Calculated properties

Within r²SCAN+rVV10, a neutral vacancy on the In sublattice (11-fold site) in tetragonal ScCoIn5 (P4/mmm) (28-atom supercell, referenced to the pure elements) is found to have an E_f of 1.1 eV.